1. H₂ on Ir(111) with 7.8 preadsorbed CH per nm², 1.03 nm² cell: rev-vdW-DF2 H-H bond length within the adsorbate 0.76 Å
2. H₂ on Al/Ni-terminated NiAl(110) in the presence of preadsorbed oxygen (8.5 × 10¹⁴ atoms/cm²), 0.94 nm² cell: rev-vdW-DF2 H-H bond length within the adsorbate 0.75 Å
3. H₂ on H-precovered Rh(211) (15.0 H/nm²), 1.07 nm² cell: rev-vdW-DF2 (remark: a pose with a barely broken bond is lower; an adsorbed state may be short-lived; only a state on top of the layer, and a chemisorbed one may have been missed; it may split as it lands) H-H bond length within the adsorbate 0.75 Å
4. H₂(ads) on CoAl(110) with Al/Co termination: rev-vdW-DF2 (remark: some starts fell apart, so it may be short-lived) H-H bond length within the adsorbate 0.75 Å